DFT results

compound & space group & theory & result \\
\hline
CoCuInBi & Pmc21 & PBEsol & unit cell dimension a 3.984 angstrom; lattice parameter b 5.482 angstrom; unit cell dimension c 6.441 angstrom; density 10.54 g/cm3; average distance from each atom to its closest neighbor 2.591 angstrom; min. internuclear distance 2.514 angstrom \\
Ag6Al5 & Cm & HSEsol & DOS within ~0.4 eV of E_F 0.269 states/eV per atom \\